reaction [Cr(H₂O)₆]³⁺ + Br⁻ ⇌ [CrBr(H₂O)₅]²⁺ + H₂O in aqueous solution by r2SCAN-D4/SMD//B3LYP-D4 with no outer waters (remark: the same calculation in ωB97M-V/SMD missed its lab check; the method's mean absolute error on like measurements is 10.1 log units) → log10 of the association constant at 25 °C 9.1
reaction [Pd(C₂H₄NO₂)(H₂O)₂]⁺ + C₂H₄NO₂⁻ ⇌ [Pd(C₂H₄NO₂)₂] + 2 H₂O in aqueous solution, ligand, in any protonation state: glycinate by r2SCAN-D4/SMD//B3LYP-D4 with no outer waters (remark: the same calculation in ωB97M-V/SMD missed its lab check; the method's mean absolute error on like measurements is 10.1 log units; a structure keeps a stray imaginary mode) → log10 of the association constant at 25 °C 22.1
aqueous equilibrium [Co(C2H4NO2)2(H2O)2] + C2H4NO2⁻ ⇌ [Co(C2H4NO2)3]⁻ + 2 H2O, ligand, in any protonation state: glycinate by ωB97M-V/SMD//B3LYP-D4 with 12 explicit outer waters (remark: this method missed its lab check; the method's mean absolute error on like measurements is 2.5 log units) → log10 of the association constant at 25 °C 3.7, ΔG° of reaction at 25 °C -21.0 kJ mol⁻¹
complex formation equilibrium NH₃ + [Ba(H₂O)₉]²⁺ ⇌ [Ba(NH₃)(H₂O)₈]²⁺ + H₂O in aqueous medium by r2SCAN-D4/SMD//B3LYP-D4 with 12 explicit outer waters (remark: the same calculation in ωB97M-V/SMD missed its lab check; the method's mean absolute error on like measurements is 2.9 log units) → log10 of the association constant at 25 °C 1.5
reaction [Pt(C₂H₄NO₂)(H₂O)₂]⁺ + C₂H₄NO₂⁻ ⇌ [Pt(C₂H₄NO₂)₂] + 2 H₂O in aqueous solution, ligand, in any protonation state: glycinate by r2SCAN-D4/SMD//B3LYP-D4 with 12 explicit outer waters (remark: the same calculation in ωB97M-V/SMD missed its lab check; the method's mean absolute error on like measurements is 2.9 log units) → log10 of the association constant at 25 °C 13.2
reaction [Al(C₂H₄NO₂)₂(H₂O)₂]⁺ + C₂H₄NO₂⁻ ⇌ [Al(C₂H₄NO₂)₃] + 2 H₂O in aqueous solution, ligand, in any protonation state: glycinate by DLPNO-CCSD(T)/CBS//B3LYP-D4 plus ωB97M-V/SMD solvation with no outer waters (remark: the same calculation in ωB97M-V/SMD missed its lab check; the method's mean absolute error on like measurements is 9.5 log units) → log10 of the association constant at 25 °C 15.6
the aqueous equilibrium [Hg(H2O)6]²⁺ + C10H12N2O8⁴⁻ ⇌ [Hg(C10H12N2O8)(H2O)]²⁻ + 5 H2O, ligand, in any protonation state: ethylenediaminetetraacetate by ωB97M-V/SMD//B3LYP-D4 with 12 explicit outer waters (remark: this method missed its lab check; the method's mean absolute error on like measurements is 2.5 log units) → log10 of the association constant at 25 °C 34.2, ΔG° of reaction at 25 °C -195.1 kJ mol⁻¹
reaction [Sn(CH₃N₅)(OH)(H₂O)₂]⁺ + CH₂N₅⁻ ⇌ [Sn(CH₂N₅)(CH₃N₅)(OH)] + 2 H₂O in aqueous solution, ligand, in any protonation state: 5-aminotetrazolate by ωB97M-V/SMD//B3LYP-D4 with 12 explicit outer waters plus a DLPNO-CCSD(T) correction found without them (remark: the same calculation in ωB97M-V/SMD missed its lab check; the method's mean absolute error on like measurements is 2.3 log units) → log10 of the association constant at 25 °C 6.3